Compound; Space group; Case; Method; Remark; Result
Ga-Zn-O in the amorphous phase (Ga:Zn at. ratio 5:1); -; "Ga atom (with a share of the trapped electrons; neighbours O at 1.87, 1.91 and 1.97 Å; nearest metal Ga at 2.43 Å; 1.85 Å from the defect) at an O vacancy holding one H (charge -1; as H on metal; the missing O was bonded to 3 Ga; nearest metals Ga at 1.6 Å, Ga at 1.8 Å, Ga at 2.1 Å, Ga at 3.4 Å and Ga at 3.4 Å)"; r²SCAN; "not checked against measurements; a learned potential made the glass; metals trap two of the electrons, and in HSE06 such forms are almost never as stable as charge +1; without the cell's charged background, about 0.2 eV higher per unit of positive charge; with the core hole its sign may differ"; "Ga 1s binding energy shift without final-state effects, relative to the Ga average in the defect-free film -0.15 eV; Ga 1s BE shift (initial state only, same atom, defective minus pristine) -0.24 eV"
amorphous TiO2 film surface with an areal OH density of 4.1/nm²; -; reaction O-H* + Hf(NO3)4 → O-Hf(NO3)3* + HNO3, lateral cell area: 1.46 nm²; r2SCAN+rVV10; one patch of a glass that a learned potential made; d(Hf–O) of the new bond in the product 1.89 Å
amorphous indium gallium zinc oxide with an atomic ratio of In:Ga:Zn = 4:2:3; -; "O atom (of a hydroxyl; neighbours In at 2.08 Å (which has 6 O), In at 2.20 Å (5 O); H at 0.971 Å; 0.97 Å from the defect) at interstitial H (charge +1; as a hydroxyl; nearest metals Ga at 2.4 Å, Zn at 2.5 Å, In at 2.5 Å, Zn at 2.7 Å and In at 2.7 Å)"; HSE06 ΔSCF on r2SCAN geometries; "a learned potential made the glass; without the cell's charged background, about 0.2 eV higher per unit of positive charge"; ΔBE(O 1s) relative to the O mean in the defect-free film 1.50 eV
CH2CCCHCHCH(a) → CH2CCCHCHC(a) + H(a) on the Rh(211) facet; -; -; harmonic transition-state theory on rev-vdW-DF2; this method missed its lab check on barriers; "log10 of the rate constant of the forward reaction in s⁻¹ at 200 °C 9.2; log10 of the rate constant of the forward reaction in s⁻¹ at 300 °C 10.0; log10 of the rate constant of the forward reaction in s⁻¹ at 400 °C 10.5; log10 of the reverse rate constant in s⁻¹ at 300 °C, per site at unit coverages 6.3"
diamond cubic Si; Fd-3m; Au on Si's site next to N on Si's site, charge 0, C3v symmetry; r²SCAN; "the ground state's spin is unsure; another spin is lower in r2SCAN"; "⟨d(N–Si)⟩ (defect N, 3 neighbors, 64-site cell, 1 k-point) 1.859 Å; net integrated spin magnetization 2 μB"
OH on Se's site in free-standing monolayer 1T-HfSe2; -; -; r2SCAN+rVV10; -; most stable charge state for EF at midgap 1 e
an O vacancy with 2 N in place of 2 O beside it near the interface of amorphous SiO2 on amorphous InGaZnO4; -; 1.2 Å into the amorphous InGaZnO4 from interface 2; HISS; "one site in one model; the same calculation in HSE06 missed its lab check"; trap energy ET − EV for the +1/0 transition, with respect to the a-InGaZnO4 valence band 1.49 eV
amorphous InGaZnO4 (cooled at 270 K/ps); -; "Zn atom (bonded to 4 O; 3.20 Å from the defect) at an O vacancy holding one H (charge +1; as H on metal; the missing O was bonded to 1 In and 2 Ga; nearest metals Ga at 1.8 Å, Ga at 2.0 Å, In at 2.5 Å, In at 3.2 Å and Zn at 3.2 Å)"; LAK on r2SCAN geometries; "such values missed their lab check; a learned potential made the glass; includes a lasting rearrangement of the glass"; C_Q(⁶⁷Zn) -24.2 MHz
polar orthorhombic (Pca21) ZrO2 with La on 6.25% of the cation sites and Ta on 6.25% of the cation sites; -; (001) film at 0% biaxial strain, one quasi-random Zr28La2Ta2O64 cell; GGA-PBEsol; not checked against measurements; "mean static relative permittivity at constant strain 28.5; static relative permittivity εr along the film normal at constant strain 29.9; mean high-frequency relative permittivity 5.54; clamped static relative permittivity along a (long axis) 24.0; static dielectric constant along b at fixed strain 31.4; static dielectric constant parallel to the polarization axis c at constant strain 29.9"
dicobalt hexacarbonyl tert-butylacetylene adsorbed on amorphous SiO2 with 4.1 Si-CH3 per nm²; -; coverage 0.69 per nm², intact; r2SCAN+rVV10; one small patch, and a learned potential made the glass; "Bader charge on the adsorbate (net, positive for electron loss) -0.01 e; VL shift upon adsorption 0.43 eV"
α-stannous oxide; P4/nmm; Zr_Sn; DD-RSH-CAM; "an unsure finite-size correction; a charge may not be stable; this method missed its lab check on levels"; "ZPL energy for electron capture by the +2 charge state 0.30 eV; structural relaxation energy after a defect of charge +2 captures an electron 0.28 eV; mean phonon energy ħω for electron capture at q = +2 56 meV; lower-bound estimate of the Huang–Rhys parameter S for electron trapping in charge state +2 5.1; classical activation energy for non-radiative electron capture by a centre of charge +2 0.00 eV"
2H-MoS2; P63/mmc; interstitial H next to interstitial H, 2H polytype, at the measured lattice, charge 0, Ci symmetry, local vibrational mode: the highest of 4, mainly a stretch of H-H; GGA-PBEsol; -; mode frequency (harmonic) 3783 cm⁻¹
dissociative electron ionisation of an isolated AlH3(AsH3) molecule into AlH3⁺, neutral AsH3 and 2 outgoing electrons; -; -; B2GP-PLYP-D3(BJ)//ωB97X-D3(BJ); not checked against measurements; 0 K thermochemical limit for the reaction 10.79 eV
breaking of the Si-N bond by OH⁻(aq) in SiN_x modeled as the cluster Si(NH2)2(OH)-NH2; -; 3 additional explicit H₂O, etchant at 1 mol L⁻¹, associative reaction path; ωB97M-V/C-PCM//B3LYP-D4; this method missed its lab check; "Gibbs energy change ΔG for forming the prereaction complex from the separated reactants at 25 °C 10.5 kJ/mol; free energy of TS1 (Si–O formation with H transfer) relative to the isolated reactants at 25 °C 71.1 kJ/mol; ΔG(INT1, adduct) at 25 °C relative to separated reactants 33.4 kJ/mol; Gibbs energy ΔG of transition state 2 (transfer of hydrogen) relative to the infinitely separated reactants at 25 °C 46.1 kJ/mol; ΔG(IM2) relative to isolated reactants (adduct, T = 25 °C) 22.9 kJ/mol; TS3 free energy vs. free reactants (Si-N bond rupture, 25 °C) 21.1 kJ/mol"
perovskite-phase SrTiO3 with Ba occupying 4 of the Sr sites in 8 formula units; -; one quasi-random cell, (001) film at 0% biaxial strain, space group Cc, pseudocubic axes a ≤ b; PBEsol on r2SCAN+rVV10 geometries; "not checked against measurements; for one orientation of the dopants"; "mean Born effective charge Z*aa of Sr 2.59 e; mean Born charge of strontium in the b direction 2.59 e; ⟨Z*cc⟩ of Sr 2.58 e; mean Born effective charge Z*aa of Ba 2.77 e; mean Born charge of barium in the b direction 2.77 e; ⟨Z*cc⟩ of Ba 2.78 e"
SiI3CH3 adsorbed on Si-terminated C54-TiSi2(111); -; -; optB88-vdW//rev-vdW-DF2; the same calculation in rev-vdW-DF2 missed its lab check on binding energies; "Gibbs adsorption energy within the harmonic approximation at 200 °C and 10 Pa 0.58 eV; Gibbs adsorption energy within the harmonic approximation at 300 °C and 10 Pa 0.85 eV; Gibbs adsorption energy within the harmonic approximation at 400 °C and 10 Pa 1.11 eV"
the aqueous cleavage of the Si-N bond of Si(NHSiH3)2(OH)-NHSiH3 (a cluster model of silicon nitride) by OH⁻ with N(CH3)4⁺; -; 3 further explicit waters, etchant at 1 mol/L, its parts already together, associative path; PBE0-D3(BJ)/SMD//B3LYP-D4; "this method missed its lab check; the change with temperature is unreliable; ωB97M-V's Si-N barriers are far below those from measured etch rates"; decadic logarithm of the Eyring–Polanyi rate per bond in s⁻¹ at 80 °C with the pre-formed etchant complex at 1 mol dm⁻³ 3.1
gas-phase ion-pair formation e⁻ + n-C5H12 → nBu⁺ (rearranged) + CH3⁻ + e⁻; -; parent molecule: pentane; CCSD(T)//ωB97X-D3(BJ); not checked against measurements; 0 K thermochemical limit for the reaction 10.84 eV
rutile-type TiO2–SnO2 superlattice with (001) interfaces; -; (m, n) = (2, 2) cation layers, stress σ = 0, space group P-421m; HSE06 on r2SCAN+rVV10 geometries; not checked against measurements; calculated band gap Eg 3.52 eV
lanthanum-doped wurtzite GaN (33.3% of cation sites); -; (0001) epitaxial film, +1% biaxial strain, alloy modeled by one Ga32La16N48 SQS; GGA-PBEsol; not checked against measurements; "lattice constant a 3.465 Å; unit-cell edge c 5.452 Å"
amorphous indium gallium zinc oxide with an atomic ratio of In:Ga:Zn = 1:3:6; -; "Zn atom (neighbours O at 1.94, 1.96 and 2.05 Å; nearest metal Zn at 2.81 Å; 1.9 Å from the defect) with the most spin in its sphere at an O vacancy holding one H (charge 0; as H on metal; the missing O was bonded to 1 In, 1 Ga and 2 Zn; nearest metals Zn at 1.7 Å, Zn at 1.9 Å, Ga at 2.2 Å, In at 2.3 Å and Zn at 2.8 Å)"; r²SCAN; "a learned potential made the glass; it may ionize in a larger cell; this form is never the stable one in HSE06"; "Ns↑ − Ns↓ in the atom's PAW sphere 0.077 electrons; p-orbital spin population in the atom's PAW sphere 0.052 electrons; d-orbital spin population in the atom's PAW sphere -0.003 electrons"
polar orthorhombic (Pca21) ZrO2 with In on 12.5% of the cation sites and Nb on 12.5% of the cation sites; -; stress-free, one quasi-random Zr24In4Nb4O64 cell; r2SCAN+rVV10; -; "cell volume divided by the number of cation sites 33.75 Å³; average anion off-centring along the polar direction, relative to the fluorite sites 0.282 Å"
tetragonal (P42/nmc) HfO2 with Ba on 3.12% of the cation sites and compensating vacancies on 1.56% of the O sites; -; clamped to the polar phase's (001) plane at +2% biaxial strain, in its own lowest orientation, one quasi-random Hf31BaO63 cell; r2SCAN+rVV10; the tetragonal cell is distorted, and is tetragonal only on average; "mean Born effective charge on Ba atoms 2.82 e; mean Born effective charge on Hf atoms 5.19 e; mean Born effective charge on O atoms -2.60 e"
H_i defect in amorphous In-Ga-Zn oxide, cation ratio In:Ga:Zn = 1:1:2; -; -; HSE; "a learned potential made the glass; not checked against measurements; only 11 of 32 sites gave a value; in r2SCAN it would probably ionise first at some sites; a larger cell would probably lower r2SCAN's barrier at most sites"; standard deviation across sites of the minimum activation energy for a single hop of H from a metal to a hydroxyl, in the -1 charge state 0.32 eV